crystal, symmetry, system, method, remark, result
Al₃NPAs, P3m1, +1% uniaxial deformation along [11̄00], r2SCAN, -, volume 17.7 Å^3/atom
SrLaAg₂Ga₂, P3̄m1, -, PBEsol, doubtful: it relaxed to a cell whose proportions differ from the given one's by over 8%, lowest q = 0 optical phonon frequency ν_opt (minus sign if imaginary) 67.18 cm⁻¹